Simulation summary

rhombohedral Bi₂CdTe₄ (No. 166)
functional: PBE with spin-orbit coupling
band gap by PBE with spin-orbit coupling: 0.18 eV